DFT results

LuPtAl (Pnma), neutral C interstitial, 24-atom cell, from the pure elements; MACE-MPA-0 (machine-learned potential); formation energy 1.60 eV
Nb2WSi3C6 (P3m1), neutral V_C defect (site 5 of 6), 48-atom supercell, referenced to the pure elements; MACE-MPA-0 (machine-learned potential); formation energy 0.34 eV
TiPt4Pd3Si8 (Pm), neutral Si-on-Pt antisite (site 4 of 4), 32-atom cell, from the pure elements; PBEsol; formation energy 2.78 eV
SrRh4Si3 (P4/mmm), neutral Si_i defect, 32-atom supercell, referenced to the pure elements; PET-OMat-S (machine-learned potential); formation energy -0.82 eV
Sr2Au3Ga (Pmm2), neutral V_Au defect (next to 3 Au), 24-atom supercell, referenced to the pure elements; rev-vdW-DF2 (remark: doubtful: it includes the strain energy of another functional's geometry); formation energy 1.12 eV
MgPd6Ag5 (C2/m), neutral V_Pd defect (next to 6 Ag, 2 Mg and 4 Pd), 36-atom supercell, referenced to the pure elements; rev-vdW-DF2 (remark: doubtful: it includes the strain energy of another functional's geometry); formation energy 1.10 eV
In3AlN2P2 (P3m1), neutral V_P defect (next to 3 Al and 1 In), 32-atom supercell, referenced to the pure elements; r2SCAN; formation energy 3.70 eV
Ti4MnCu (P4/mmm), neutral Ti vacancy (13-fold site), 24-atom cell, from the pure elements; r2SCAN; formation energy 2.46 eV